Simulation summary

Crystal	Theory	Remark	n-type Schottky barrier height [eV]	p-type Schottky barrier height [eV]
hexagonal Pr(0001) on cubic CaF$_2$(111)	r2SCAN+rVV10 with HSE06 band edges	this method failed a lab check: a barrier's change between two metals on one substrate; 4f levels left out	1.78	7.71
orthorhombic ZrSi(010) on cubic Sc$_4$C$_3$(100)	r2SCAN+rVV10 with HSE06 band edges	this method failed a lab check: a barrier's change between two metals on one substrate	0.738	0.231
Tl(10$\bar{1}$0)/monolayer MoSi$_2$N$_4$ contact	r2SCAN+rVV10 with HSE06 band edges	this method failed a lab check: a barrier's change between two contacts, against spectra	0.0842	2.29
Tl(0001)/monolayer ZrS$_2$ contact	r2SCAN+rVV10 with HSE06 band edges	this method failed a lab check: a barrier's change between two contacts, against spectra	0.278	1.71